r2SCAN + spin-orbit coupling predicts that hexagonal Hf6MnGe2 (space group P-62m, hexagonal) has a magnetocrystalline anisotropy energy per unit volume of -1.26 MJ/m³ and a magneto-crystalline anisotropy energy E_MCA of -1.4 meV per magnetic atom.
DFT (r2SCAN) predicts that CoIrAl2 (space group Fm-3m) has a real part of the dielectric constant at a wavelength of 633 nm of -2.3.
DFT (r2SCAN) predicts that monoclinic MgSeO3·2H2O (space group P21/c, monoclinic) (at 300 kelvin) has a median phonon mean free path for heat conduction of 23 nm and a median heat-carrier lifetime of 6.5 ps.
r2SCAN+rVV10 gives monoclinic K6I2Br3 (space group C2/m, monoclinic) a ΔE_hull of 43 meV/atom, a cohesive energy (E_coh) of 2.82 eV atom⁻¹, a density of 2.63 g cm⁻³ and an energy of formation including the spin-orbit interaction of -1.645 eV atom⁻¹.
r2SCAN with HSE06 band edges predicts that the O_{i} defect in orthorhombic indium orthovanadate has a no. of unpaired electrons for defect charge +2 of 2.
r2SCAN + spin-orbit coupling gives rhombohedral Ag3CrF6 (space group R-3c, rhombohedral) a magnetocrystalline anisotropy energy per unit volume of 0.012 MJ/m³ and a magneto-crystalline anisotropy energy E_MCA of 0.011 meV per magnetic atom.
r2SCAN+rVV10 gives the 197Au nuclear gamma resonance (NGR) spectrum of tetragonal Rb2CuAuBr6 (space group I4/mmm, tetragonal) an Au Mössbauer ΔE_Q of 0.08 mm/s, a principal component of the electric field gradient at the gold site of 0.80 ×10²¹ V/m² and a quadrupole asymmetry parameter for gold of 0.00.
DFT (r2SCAN) predicts that HgOs2F11 (space group C2/m) has a principal component of the electric field gradient at the mercury site of -4.95 ×10²¹ V/m², a quadrupole asymmetry parameter for mercury of 0.40, an absolute value of the nuclear quadrupole coupling constant of mercury of 46.4 MHz and a frequency of the uppermost Hg NQR line of 23.8 MHz.
hybrid DFT (HSE06) gives monoclinic NpCl3F (space group C2/m, monoclinic) a calculated 1L band gap of 3.22 eV.
r2SCAN + spin-orbit coupling gives rhombohedral GaTiV3Se8 (space group R3m, rhombohedral) a magnetocrystalline anisotropy energy per unit volume of 0.23 MJ/m³, a magneto-crystalline anisotropy energy E_MCA of 0.099 meV per magnetic atom and an anisotropy field of 2.3 T.
DFT (r2SCAN) predicts that BaCa3Ir (space group P63/mmc) has a principal component of the electric field gradient at the iridium site of -20.9 ×10²¹ V/m², a quadrupole asymmetry parameter for iridium of 0.00, an absolute value of the nuclear quadrupole coupling constant of iridium of 412 MHz and a frequency of the uppermost Ir NQR line of 206 MHz.
r2SCAN+rVV10 predicts that Sm6IrBr10 (space group P-1) has a net magnetic moment excluding 4f moments of 0.00 μB per formula unit.